Simulation summary

Within r2SCAN ΔSCF on r2SCAN+rVV10 geometries, a surface Mo atom (bonded to O and 10 Mo, and to O of the adsorbate; 1.1 Å below the adsorbate-free surface's top heavy atom) beside intact adsorbed acetylacetone (enol) on p(2×1)-O/Mo(110) (0.5 ML, threefold hollow) (adsorbed at an areal density of 0.89/nm²) (remark: its lab check passed, but had no case like this; at best metastable, as a reacted form is lower) is found to have a Mo 3d5/2 binding energy (referenced to the Fermi level, calibrated to one measured line) of 228.26 eV, a Mo 3d5/2 binding energy shift relative to the substrate peak of 0.36 eV, an initial-state part of BE(Mo 3d5/2) − BE(substrate Mo 3d5/2) of 0.50 eV and a final-state term of ΔE_B(Mo 3d5/2) relative to the substrate peak of -0.14 eV.